Task: estimate the r2SCAN result for orthorhombic LaMgSi [Pnma, no. 62].
Answer: L* 75, a* coordinate in CIELAB color space 3, color parameter b* -2 and C* value in CIELAB color space 4

Task: estimate the r2SCAN+SOC result for beta-ClNZr.
Answer: magnitude of the valence-band spin splitting 0.00 meV, linear spin-splitting coefficient for holes 0.00 eV Å, magnitude of the conduction-band spin splitting 0.00 meV and CB spin-splitting coefficient α 0.00 eV Å

Task: estimate the r2SCAN shifted to the HSE06 gap result for NaLiTiS3 [P21/m].
Answer: calculated absorption threshold measured from the band-gap energy 0.16 eV, photon energy hν at the 10 per micron onset of direct absorption 2.09 eV and limiting efficiency of a 0.5-micrometre-thick solar cell based on the direct absorption spectrum 22.7 %

Task: estimate the r2SCAN+rVV10 result for trigonal AuBiSe [P3m1, no. 156].
Answer: ε″ (interband, 3 eV) 11 and ε″ (interband, 5 eV) 3.9